First-principles data

According to SOGGA, a neutral Ti-on-Hg antisite in TiHg2Cd (space group P4/mmm) (32-atom cell, from the pure elements) (remark: doubtful: it includes the strain energy of another functional's geometry) has a formation energy of 0.4 eV.